Task: estimate the CCSD(T)//ωB97X-D3(BJ) result for gas-phase ligand exchange between Ga(CH3)F2 and Al(CH3)3 to form Ga(CH3)2F and Al(CH3)2F (remark: not checked against measurements).
Answer: molar reaction enthalpy ΔrH at T = 298 K -104.4 kJ mol⁻¹